Computed values

| Crystal | Symmetry | System | Theory | Remark | Result | observed |
|---|---|---|---|---|---|---|
| B-tantalum pentoxide | C2/c, monoclinic | Ge(Ta), 1 in every 8 substituted | DFT (LDA) | - | theoretical widest DOS gap near the Fermi level EF 2.620 eV; theoretical E_LUMO − E_HOMO 0.208 eV | undoped Ta2O5 (phase not stated): band gap 4.2 eV (300 K) |
| rhombohedral Hf5TiNbN7 | R3m, rhombohedral | - | PET-MAD-S 1.6 (machine-learned potential) | - | isotropic shear modulus μ (Hill approximation) 126.2 GPa; Hill-averaged Young's modulus 320.1 GPa; C11 385.9 GPa; C12 125.7 GPa; C13 175.2 GPa; C33 350.9 GPa | - |
| tetragonal Y3AuZn2 | P4/mmm, tetragonal | (110) surface plane, 5.0-Å-thick slab | DFT (r2SCAN) | - | surface energy per unit area 1.18 J m-2 | - |
| tetragonal Pd2Ag2Al | I4/mmm, tetragonal | - | DFT (PBEsol) | - | average volume per atom 15.1 Å³ per atom | - |
| monoclinic Si6Ge5Sn | Pm, monoclinic | - | mTASK | - | theoretical widest DOS gap near the Fermi level EF 1.040 eV; theoretical E_LUMO − E_HOMO 1.040 eV | - |
| rhombohedral Ca4Sn3GeN8 | R-3m, rhombohedral | V(Ca)^0 (site 2 of 2), supercell of 32 atoms | DFT (r2SCAN) | - | average outward relaxation of the first-neighbor shell around the defect 0.069 Å; largest displacement magnitude among host-lattice atoms 0.086 Å | - |
| Ca2Ta2O7 | Fd-3m | C substituting for O (next to 4 Ca), 1 in 28 | hybrid DFT (HSE06) | doubtful: two programs disagree under PBEsol | largest on-site spin moment 1.309 μ_B | - |
| AgSn5 | Cmmm | (010) surface, 22.0 Å film | DFT (r2SCAN) | - | surface energy per unit area 0.27 J m-2 | - |